Simulation summary

A C atom (bonded to 2 H, C and S) of intact adsorbed EtSH on bare (110) face of In0.5Ga0.5As (coverage 0.69 per nm²) was studied in PBEsol ΔSCF on r2SCAN+rVV10 geometries (remark: not checked against measurements; the alloy is an ordered stand-in), where its core-level binding-energy shift of C 1s with respect to C bonded to 2 H, C and S in EtSH vapor equals -1.11 eV.
a free-standing (001) film of 6 cation layers cut from monoclinic (P21/c) ZrO2 (2×1 cell, bare, doped with 2 Ga for Zr and 1 O vacancy per 54 Å² cell, dopants in the second cation layer) was studied in r2SCAN+rVV10 (remark: this method missed its lab check; the doped film is only metastable; the doped film is only metastable with the dopants in the middle), where its segregation energy of Ga from the film's middle, negative if favorable equals -0.263 eV per Ga.
Within optB88-vdW//rev-vdW-DF2, HCOOH on Ir(100) (remark: the same calculation in rev-vdW-DF2 missed its lab check) is found to have an E_ads (negative if bound) of -0.87 eV and a ΔE_form with H2O, CH4 and H2 gases as the energy reference of 1.04 eV.
A manganese-for-silicon substitution in sinoite (disilicon dinitride oxide) (charge +1, spin 1, about C1 symmetry, nucleus: N with 1 Mn at 1.76 Å and 2 Si at 1.76 Å, 1.76 Å from the atom with the most spin, the lower in isotropic coupling's size of 2 such) was studied in HSE06 (remark: the sign means little, as η is near 1), where its ¹⁴N quadrupole coupling constant e²qQ/h equals 1.79 MHz and its asymmetry parameter of the electric-field-gradient (EFG) tensor equals 0.95.
a single interstitial Li atom in a-TiSi2O6 (charge +1, mean over cells' lowest sites) was studied in r²SCAN (remark: this method missed its lab check; a learned potential made the glass), where its nearest-neighbor distance of Li equals 1.87 Å.
Within r²SCAN, an O atom (bonded to 2 In and 2 Zn; 2.52 Å from the defect) at an O vacancy with one H 2.4 Å away (charge -1; as H on metal; the missing O was bonded to 2 In and 2 Zn; the metals nearest to the vacant site are In at 1.8 Å, Zn at 2.2 Å, In at 2.4 Å, Zn at 2.4 Å and Zn at 3.5 Å) in amorphous In-Zn mixed oxide with a molar In-to-Zn ratio of 1:2 (remark: such values missed their lab check; a learned potential made the glass; it may ionize in a larger cell; metals trap two of the electrons, and in HSE06 such forms are almost never as stable as charge +1; the sign means little, as η is near 1) is found to have a ¹⁷O NMR quadrupolar coupling parameter C_Q of 2.51 MHz and an EFG tensor asymmetry of 0.99.
Within PBEsol on r2SCAN geometries, Na migration by the vacancy mechanism in Ti3SiC2 in P63/mmc (on Si's site, paired with a vacancy of Si) (remark: not checked against measurements) is found to have a solute–vacancy binding enthalpy at 0 K (positive when the pair is bound) of -0.04 eV.
Within CCSD(T)//ωB97X-D3(BJ), the gas-phase dissociative ionization e⁻ + BMe(NMe2)2 → BMe(NMe2) + NMe2⁺ (rearranged) + 2 e⁻ (remark: not checked against measurements) is found to have a thermodynamic threshold (T = 0 K) of 10.42 eV.
Within PBEsol on r2SCAN geometries, gold impurity atoms dissolved in molybdenum phosphide in P-6m2 (rich limits set by the pure elements or spontaneous vacancies, ignoring other compounds) (remark: the same calculation in r2SCAN missed its lab check) is found to have an activation energy for P-vacancy-mediated diffusion at equilibrium under Mo-rich conditions, referenced to the most stable site of 3.37 eV and a Q (V_P mechanism, equilibrium, P-rich, from the most stable site) of 6.40 eV.
The recoil ejection of Cl from the surface of initially bare α-quartz SiO2(0001), closed by siloxane bridges, then modified (added HCl: 0.7 per nm²) (kick along the outward normal to the Cl atom, which has 1 Cl-Si bond to the surface and is outermost, 1.44 nm² cell at 0 K, one trajectory after a recoil of 6.191 eV) was studied in r2SCAN molecular dynamics, where its rise in potential energy 10.3 fs into the simulation equals 1.44 eV, its rise in potential energy 20.8 fs into the simulation equals 2.92 eV, its rise in potential energy 34.3 fs into the simulation equals 4.07 eV, its rise in potential energy 52.3 fs into the simulation equals 4.69 eV, its rise in potential energy 76.3 fs into the simulation equals 5.17 eV and its rise in potential energy 104.8 fs into the simulation equals 5.48 eV.
Within HSE06 on r2SCAN geometries, an In atom (bonded to 6 O; to 5 O without the defect; 1.97 Å from the defect) at an O vacancy (charge +2; the missing O was bonded to 2 In and 2 Zn; nearest metals In at 2.0 Å, In at 2.2 Å, Zn at 2.6 Å, Zn at 2.9 Å and Zn at 3.1 Å) in amorphous In-Ga-Zn oxide (In:Ga:Zn = 3:1:1) (remark: such values missed their lab check, which had only other elements; a learned potential made the glass; includes a lasting rearrangement of the glass) is found to have a ¹¹⁵In quadrupolar coupling constant C_Q of 189 MHz.
Within PBEsol, calcium diffusion along the CSL heterointerface of Rh(111) and Al-terminated α-phase Al2O3(0001) (matched at 3:1 surface cells, rotated by 30°, Al2O3 strained by -2.2% and -2.2%) (remark: the same calculation in r2SCAN missed its lab check; an idealized interface; the cell's two interfaces act on each other across the thin layer) is found to have a migration barrier of the Ca_Rh–V_Rh complex in the [-101] direction of 2.53 eV and a migration barrier of the Ca_Rh–V_Rh complex in the [1-21] direction of 2.53 eV.
vanadium aluminum carbide in P63/mmc (MAX-phase structure, in tension along [0001], other stresses relaxed) was studied in PBEsol, where its σ_true (tension, ε = 1%) equals 2.82 GPa, its σ_true (tension, ε = 2.5%) equals 6.98 GPa, its σ_true (tension, ε = 5%) equals 13.5 GPa, its σ_true (tension, ε = 7.5%) equals 19.4 GPa, its σ_true (tension, ε = 10%) equals 24.4 GPa and its σ_true (tension, ε = 12.5%) equals 28.4 GPa.
[Co(C2H3O2)3(H2O)3]⁻(aq) (octahedral, quartet, ligand bound by 3 carboxyl O; ligand, in any protonation state: acetate) was studied in ωB97M-V/SMD//B3LYP-D4 with no outer waters, where its partial charge on Co from IAO population analysis equals 1.39 e, its mean intrinsic atomic orbital charge per acetate ligand equals -0.77 e, its average intrinsic atomic orbital (IAO) charge per coordinated water molecule equals -0.03 e, its intrinsic atomic orbital (IAO) charge of the most positive hydrogen equals 0.414 e and its atomic spin population of cobalt equals 2.79.
the gas-phase elimination of Hacac (enol acetylacetone) from Ni(acac)2 + HI, forming Ni(acac)I (Hacac: acetylacetone (enol), acac: acetylacetonate) was studied in transition-state theory with Eckart tunneling on r2SCAN-D4//ωB97X-D3(BJ) (ωB97X-V for some structures) (remark: the same calculation in ωB97M-V missed its lab check on rates; a ground state's spin is unsure; overstated, as the saddle lies below the reactants), where its common logarithm of the high-pressure limiting rate coefficient in cm³ molecule⁻¹ s⁻¹ at 100 °C equals -10.3, its common logarithm of the high-pressure limiting rate coefficient in cm³ molecule⁻¹ s⁻¹ at 200 °C equals -10.8, its common logarithm of the high-pressure limiting rate coefficient in cm³ molecule⁻¹ s⁻¹ at 300 °C equals -11.2 and its common logarithm of the high-pressure limiting rate coefficient in cm³ molecule⁻¹ s⁻¹ at 400 °C equals -11.5.
W(CH3)3Cl3 + Al(CH3)3 → W(CH3)4Cl2 + Al(CH3)2Cl (gas-phase ligand exchange) was studied in transition-state theory with Eckart tunneling on ωB97M-V//ωB97X-D3(BJ) (remark: not checked against measurements; overstated, as the saddle lies below the reactants), where its log10(k∞/k_coll) at 100 °C equals -2.6, its log10(k∞/k_coll) at 200 °C equals -3.5, its log10(k∞/k_coll) at 300 °C equals -4.1 and its log10(k∞/k_coll) at 400 °C equals -4.4.
A substitutional rhenium dopant in diamond (carbon) (charge 0, spin 1/2, about D2d symmetry, nucleus: C with 4 C at 1.54 to 1.56 Å, 2.97 Å from the atom with the most spin, mean of 4 alike) was studied in r2SCAN on HSE06 geometries, where its local spin population from Voronoi analysis equals 0.002 electrons.
A substitutional tellurium dopant in alpha-germanium (charge +1, 1 unpaired electron, no free-carrier scattering, 1e20 defects/cm³) was studied in r2SCAN + T-matrix and Boltzmann transport (remark: this method missed its lab check on dopants that give free carriers; leaves out scattering by the defect's spin or reorientation; sensitive to a small gap between the defect's levels), where its mean rate of pure mass-difference scattering of phonons by defects at 0.5 THz equals 0.0065 ns⁻¹, its mean rate of pure mass-difference scattering of phonons by defects at 1 THz equals 0.13 ns⁻¹, its mean rate of pure mass-difference scattering of phonons by defects at 1.5 THz equals 1.2 ns⁻¹, its mean rate of pure mass-difference scattering of phonons by defects at 2 THz equals 13 ns⁻¹, its mean rate of pure mass-difference scattering of phonons by defects at 3 THz equals 10 ns⁻¹ and its mean rate of pure mass-difference scattering of phonons by defects at 4 THz equals 3.6 ns⁻¹.
Vacancy-mediated gallium diffusion on the nickel sublattice in fcc nickel (path: the lowest for long-range travel) was studied in RPBE (remark: this method missed its lab check), where its lowest principal component of the activation elastic dipole tensor, transition state minus the orientation average of the ground state (positive if the crystal expands) equals -0.9 eV, its middle eigenvalue of ΔP = P_saddle − ⟨P_ground state⟩, with ⟨ ⟩ the average over orientations (positive for lattice expansion) equals 0.0 eV and its maximum eigenvalue of the elastic dipole difference P_saddle − ⟨Pgs⟩, with ⟨ ⟩ the average over orientations (positive = expansive) equals 7.4 eV.
An In atom (bonded to 6 O; 2.82 Å from the defect) at interstitial H (charge -1; as H on metal; nearest metals In at 1.7 Å, Ga at 2.6 Å, In at 2.8 Å, In at 3.0 Å and In at 3.4 Å) in amorphous In-Ga mixed oxide with a molar In-to-Ga ratio of 2:1 was studied in r²SCAN (remark: such values missed their lab check, which had only other elements; a learned potential made the glass; usually not the lowest form at this charge; includes a lasting rearrangement of the glass), where its ¹¹⁵In quadrupolar coupling constant C_Q equals -181 MHz and its EFG tensor asymmetry equals 0.69.
antipolar Pbca-HfO2 with 9.38% of the host cations replaced by aluminum and 9.38% by phosphorus (stress-free, one quasi-random Hf26Al3P3O64 cell) was studied in LDA (remark: not checked against measurements), where its short lattice constant of the pseudocubic cell equals 4.890 Å, its intermediate edge length of the pseudocubic cell equals 5.045 Å and its longest cell edge in the pseudocubic setting equals 5.129 Å.
Within G0W0@ωB97X-D3(BJ)//ωB97X-D3(BJ), gaseous Si(NMe2)2 (name: bis(dimethylamido)silicon) is found to have an EB of occupied level 1 (numbered from the HOMO, degenerate levels grouped) of 8.0 eV, an EB of occupied level 2 (numbered from the HOMO, degenerate levels grouped) of 8.9 eV, an EB of occupied level 3 (numbered from the HOMO, degenerate levels grouped) of 9.5 eV, an EB of occupied level 4 (numbered from the HOMO, degenerate levels grouped) of 12.2 eV, an EB of occupied level 5 (numbered from the HOMO, degenerate levels grouped) of 13.1 eV and an EB of occupied level 6 (numbered from the HOMO, degenerate levels grouped) of 13.9 eV.
Within LAK on r2SCAN geometries, AlSb (space group F-43m) doped with 2.7×10²⁰ cm⁻³ Si occupying 1.56% of the Sb sublattice (periodic array of neutral dopants, at the undoped r2SCAN+rVV10 lattice, no spin-orbit coupling) (remark: the same calculation in HSE06 missed its lab check) is found to have a calculated change in the gap between the host-like VBM and CBM on doping of -0.017 eV.
A platinum-for-silicon substitution in 3C-silicon carbide (net spin 2 μB at charge 0 and 3 μB at charge -1) was studied in HISS (remark: the spin is unsure; the carrier changes its orbital on the way; from an extrapolated curve; such barriers missed their lab check, and real ones can be far lower), where its classical barrier for hole capture at charge state -1 (configuration-coordinate diagram) equals 2.21 eV.